Calculated properties

optB86b-vdW run on Bi₂In₂GaSbSe₉ (Cm) (remark: doubtful: it includes the strain energy of another functional's geometry) finished: energy of mixing from Bi2In2Sb2Se9 and Bi2In2Ga2Se9 in the C2/m structure = 1.093 meV/atom